HfNb$_{3}$S$_{8}$ [I$\bar{4}$2m, #121] | GFN1-xTB (tight binding) | volume 18.5 Å³ per atom
ordered TiSe$_{0.5}$S$_{0.5}$ [Imm2, #44], (100) in-plane biaxial strain of +1.5% | PET-OMAD-S (machine-learned potential) | volume 15.7 Å³ per atom
In$_{3}$Al$_{2}$PSb$_{4}$ [R3m, #160] | DFT-PBE | volume 32.1 Å³ per atom
CdSnHg$_{2}$Te$_{4}$ [Pmmm, #47] | DFT-r2SCAN | energy of formation -0.20 eV per atom